Computed values

formula & space group & theory & result \\
\hline
Ta2Ca2O7 & Fd-3m & an optimally tuned hybrid with spin-orbit coupling & theoretical bandgap 4.65 eV \\
Rh3YAs2 & C2/m & r²SCAN & formation energy -0.94 eV/atom \\